DFT (r2SCAN) run on Mn2Y2B2C (C2/m), (100) face, Y termination above C finished: WF = 3.02 eV